Simulation summary

DFT-r2SCAN predicts that Ca<sub>3</sub>F<sub>7</sub> (C2/m) has an average net Bader charge per Ca atom of 1.70 e and an average net Bader charge per F atom of -0.73 e.
r2SCAN+U gives CoCaF<sub>5</sub> (P2<sub>1</sub>/c) an average net Bader charge per Ca atom of 1.71 e, an average net Bader charge per Co atom of 2.02 e and an average net Bader charge per F atom of -0.75 e.
DFT-r2SCAN predicts that Li3LaBi2 (P-3m1) has an average net Bader charge per Li atom of 0.86 e, an average net Bader charge per La atom of 1.56 e and an average net Bader charge per Bi atom of -2.07 e.
r2SCAN+U gives Tl2AcNp3O12 (C2/m) an average net Bader charge per Tl atom of 0.84 e, an average net Bader charge per Ac atom of 2.36 e, an average net Bader charge per Np atom of 2.88 e and an average net Bader charge per O atom of -1.06 e.
DFT-r2SCAN gives Pt<sub>2</sub>MnTi (P4/mmm) an average net Bader charge per Ti atom of 1.51 e, an average net Bader charge per Mn atom of 0.72 e and an average net Bader charge per Pt atom of -1.12 e.
DFT-r2SCAN predicts that InFe<sub>2</sub>La<sub>2</sub> (Immm) has an average net Bader charge per La atom of 1.16 e, an average net Bader charge per Fe atom of -0.68 e and an average net Bader charge per In atom of -0.96 e.
r2SCAN+rVV10 predicts that TlAgMgCl4 (P21/m) has an average net Bader charge per Tl atom of 0.78 e, an average net Bader charge per Ag atom of 0.59 e, an average net Bader charge per Mg atom of 1.72 e and an average net Bader charge per Cl atom of -0.77 e.
DFT-r2SCAN gives Al<sub>8</sub>AuY<sub>2</sub> (P4/mmm) an average net Bader charge per Y atom of 1.27 e, an average net Bader charge per Au atom of -3.83 e and an average net Bader charge per Al atom of 0.16 e.
DFT-r2SCAN gives Ca2Ag4Ga3Sn (P-4m2) an average net Bader charge per Ca atom of 1.44 e, an average net Bader charge per Ag atom of -0.65 e, an average net Bader charge per Ga atom of -0.07 e and an average net Bader charge per Sn atom of -0.06 e.
r2SCAN+rVV10 gives ordered In<sub>0.5</sub>Al<sub>0.5</sub>Se (P-1) an average net Bader charge per In atom of 0.62 e, an average net Bader charge per Al atom of 2.22 e and an average net Bader charge per Se atom of -1.42 e.
r2SCAN+rVV10 gives K3FeS3 (P21/c) an average net Bader charge per K atom of 0.81 e, an average net Bader charge per Fe atom of 1.16 e and an average net Bader charge per S atom of -1.19 e.
r2SCAN+rVV10 predicts that IrCo<sub>5</sub>Te<sub>12</sub> (C2/m) has an average net Bader charge per Co atom of 0.10 e, an average net Bader charge per Ir atom of -0.44 e and an average net Bader charge per Te atom of 0.00 e.